ZnAg14Ge (space group Amm2); DFT (r2SCAN); Ag 4d electron count per atom (filled states): 9.9; occupied Ag 4d band center relative to the Fermi level: -4.81 eV; Zn 3d electron count per atom (filled states): 10; occupied Zn 3d band center relative to the Fermi level: -7.67 eV; Ge 4s electron count per atom (filled states): 1.8; occupied Ge 4s band center relative to the Fermi level: -8.30 eV
Rb2KNaBr4 (space group P2/m); DFT (r2SCAN); r2SCAN band gap without spin-orbit coupling: 4.88 eV
NpPtK2O6 (space group I4/mmm); DFT (r2SCAN); Np 5f electron count per atom (filled states): 3.6; occupied Np 5f band center relative to the Fermi level: -2.97 eV; O 2p electron count per atom (filled states): 4.6; occupied O 2p band center relative to the Fermi level: -3.66 eV
Rb2ZrCl8 (space group C2/m); r2SCAN+rVV10; formation enthalpy: -1.89 eV/atom
BaBiBF10 (space group Pnma); DFT (r2SCAN); m_e* along c: 2.3 m_e; electron effective mass along a: 2.5 m_e; electron effective mass along [010]: 2.8 m_e
V3FeN (space group Cmcm); DFT (r2SCAN); Fermi-level density of states: 0.75 per eV per atom
Mn2HfSi2 (space group I4/mmm); DFT (r2SCAN); nearest-neighbour spacing d(Si–Si): 2.31 Å; NN Mn–Si separation: 2.34 Å; NN Hf–Si separation: 2.86 Å
Y3As2S (space group P-3m1); DFT (r2SCAN); plasma energy: 4.33 eV; Fermi velocity v_F (rms): 8.27 ×10⁵ m/s; product of resistivity and mean free path: 21.9 ×10⁻¹⁶ Ω m²; lowest Drude plasma frequency: 4.18 eV; Drude plasma energy (maximum over directions): 4.41 eV; ρ_0λ along the best axis: 21.1 ×10⁻¹⁶ Ω m²